DFT results

Crystal & Symmetry & System & Method & Result \\
\hline
PuCo3 & R-3m & - & DFT-r2SCAN & electronic DOS in a window of about ±0.4 eV centered on the Fermi energy 1.642 states/eV per atom; spin polarization around the Fermi energy -9.80 %; largest atomic spin magnetic moment 4.313 μ_B \\
SrAuIn & Pnma & +2.25% biaxial strain in the (001) plane & DFT-PBEsol & electronic DOS in a window of about ±0.4 eV centered on the Fermi energy 0.518 states/eV per atom; strain-induced change in total energy 4.239 meV atom⁻¹; direction-averaged in-plane stress σ_ip (positive for tension) 1.153 GPa \\
SrY2S3 & P-3m1 & P-3m1 order with 33% unlike pairs & optB88-vdW & electronic DOS in a window of about ±0.4 eV centered on the Fermi energy 0.342 states/eV per atom \\
ordered Hf0.5Ti0.5Cr2 & Pmma & -1.5% uniaxial strain along [100] & DFT-PBEsol & electronic DOS in a window of about ±0.4 eV centered on the Fermi energy 0.698 states/eV per atom; strain-induced change in total energy 1.921 meV atom⁻¹; uniaxial stress σ (positive in tension) -2.953 GPa \\